Cu2RhTa [I-4m2], neutral rhodium-on-copper antisite (Rh_Cu) (site 1 of 2), 36 atoms per supercell, pure elements as reference / HSE06 (remark: doubtful: it includes the strain energy of another functional's geometry) / formation energy: -1.52 eV
Cd6S5Se [P2/m], neutral cadmium self-interstitial (Cd_i), 48 atoms per supercell, pure elements as reference / LDA (remark: doubtful: it includes the strain energy of another functional's geometry) / formation energy: 0.43 eV
NbPd4Pt [Cmmm], neutral platinum monovacancy (V_Pt), 36 atoms per supercell, pure elements as reference / mBEEF (remark: doubtful: it includes the strain energy of another functional's geometry) / formation energy: 1.83 eV
In3Mg2Rh [Pmma], neutral hydrogen interstitial defect (H_i), 24 atoms per supercell, pure elements as reference / r2SCAN / formation energy: 1.16 eV
MnSb4Se7 [C2/m], neutral copper interstitial defect (Cu_i), 36 atoms per supercell, pure elements as reference / BEEF-vdW (remark: not the ground state; doubtful: it includes the strain energy of another functional's geometry) / formation energy: 0.91 eV
Pt4SSe7 [P3m1], neutral H interstitial, 36-atom cell, from the pure elements / MACE-MPA-0 (machine-learned potential) (remark: doubtful: it includes the strain energy of another functional's geometry) / formation energy: 0.55 eV
CuRh4Sc3 [R-3m], neutral rhodium-on-scandium antisite (Rh_Sc) (8-fold site), 32 atoms per supercell, pure elements as reference / HSE06 (remark: doubtful: it includes the strain energy of another functional's geometry) / formation energy: 3.73 eV
CaNbO7Si2 [C2], neutral oxygen self-interstitial (O_i), 33 atoms per supercell, pure elements as reference / MACE-MPA-0 (machine-learned potential) / formation energy: -2.66 eV
InLiO8Rh4 [F-43m], neutral oxygen monovacancy (V_O) (next to 1 In and 3 Rh), 28 atoms per supercell, pure elements as reference / r2SCAN / formation energy: 2.80 eV
Sn3As2Se6 [P-3], neutral As-on-Sn antisite (8-fold site), 33-atom cell, from the pure elements / HSE06 (remark: doubtful: it includes the strain energy of another functional's geometry) / formation energy: 2.20 eV
Mn6Co5Pt [Immm], neutral Mn vacancy (next to 7 Co, 6 Mn and 1 Pt), 24-atom cell, from the pure elements / PBEsol / formation energy: 2.36 eV
Ca2FeIrO6 [C2/m], neutral iron monovacancy (V_Fe), 40 atoms per supercell, pure elements as reference / r²SCAN+rVV10 (remark: not the ground state) / formation energy: 4.80 eV
Mo7W5 [P2/m], neutral molybdenum monovacancy (V_Mo) (site 2 of 4), 24-atom supercell, W-rich conditions / HSE06 (remark: doubtful: it includes the strain energy of another functional's geometry) / formation energy: 3.99 eV
AuSbTl [Pna2_1], neutral thallium-on-antimony antisite (Tl_Sb) (site 2 of 2), 24 atoms per supercell, pure elements as reference / SevenNet-l3i5 (machine-learned potential) / formation energy: 0.39 eV
Cr2NbW [P4/mmm], neutral niobium monovacancy (V_Nb), 32 atoms per supercell, pure elements as reference / HSE06 (remark: doubtful: it includes the strain energy of another functional's geometry) / formation energy: 5.31 eV
O5SrTi2 [C2], neutral titanium monovacancy (V_Ti) (site 3 of 3), 48 atoms per supercell, pure elements as reference / r2SCAN (remark: doubtful: the cell isn't fully relaxed) / formation energy: 14.55 eV
SnGe [P-6m2], neutral Sn vacancy (site 3 of 3), 36-atom cell, Ge-rich / r2SCAN / formation energy: 2.82 eV
Mg3CdZn4S8 [Cm], neutral Cu interstitial, 32-atom cell, from the pure elements / r2SCAN / formation energy: 2.80 eV
Ba2HfO6Y [Fm-3m], neutral barium monovacancy (V_Ba), 40 atoms per supercell, pure elements as reference / r2SCAN / formation energy: 9.45 eV
As6BGaIn4 [P1], neutral arsenic monovacancy (V_As) (site 5 of 6), 36 atoms per supercell, pure elements as reference / PBEsol / formation energy: 1.37 eV
Al4PdPt3Sr2 [P-4m2], neutral platinum-on-aluminum antisite (Pt_Al) (site 2 of 3), 30 atoms per supercell, pure elements as reference / MACE-MPA-0 (machine-learned potential) / formation energy: 0.76 eV
Al4CuTi [I4/mmm], neutral aluminum-on-copper antisite (Al_Cu), 24 atoms per supercell, pure elements as reference / PBEsol / formation energy: -0.59 eV
SSnTe [C2], neutral sulfur monovacancy (V_S) (site 2 of 2), 24 atoms per supercell, pure elements as reference / r2SCAN / formation energy: 1.10 eV
Ga3LaMg4 [P4/mmm], neutral gallium monovacancy (V_Ga) (9-fold site), 32 atoms per supercell, pure elements as reference / HSE06 (remark: doubtful: it includes the strain energy of another functional's geometry) / formation energy: 1.80 eV
CrTa5 [Cmmm], neutral tantalum monovacancy (V_Ta) (site 3 of 3), 24-atom supercell, Ta-rich conditions / PBEsol / formation energy: 2.86 eV
B2Ti3 [P4/mbm], neutral carbon interstitial defect (C_i), 30-atom supercell, B-rich conditions / GAM / formation energy: 1.57 eV
ordered Sn0.1Ge0.2Si0.7 [P1], neutral silicon monovacancy (V_Si) (site 2 of 7), 30 atoms per supercell, pure elements as reference / MS0 (remark: doubtful: it includes the strain energy of another functional's geometry) / formation energy: 2.55 eV
Ca4Au5Si3 [Cm], neutral Au vacancy (site 3 of 5), 36-atom cell, from the pure elements / optB88-vdW (remark: doubtful: it includes the strain energy of another functional's geometry) / formation energy: 1.50 eV
AuIn6Pd5 [P2/m], neutral carbon interstitial defect (C_i), 24 atoms per supercell, pure elements as reference / MACE-MPA-0 (machine-learned potential) (remark: doubtful) / formation energy: 3.50 eV
Mo2Se8VW [Pmm2], neutral selenium monovacancy (v_Se) (next to 2 Mo and 1 V), 24 atoms per supercell, pure elements as reference / r²SCAN+rVV10 (remark: doubtful: it includes the strain energy of another functional's geometry) / formation energy: 2.90 eV
Li9NS3 [Pm-3m], neutral helium interstitial defect (He_i), 52 atoms per supercell, pure elements as reference / HSE06 (remark: doubtful: it includes the strain energy of another functional's geometry) / formation energy: 0.79 eV
AgAuMg2 [P4/mmm], neutral magnesium monovacancy (V_Mg), 32 atoms per supercell, pure elements as reference / PBEsol / formation energy: 1.75 eV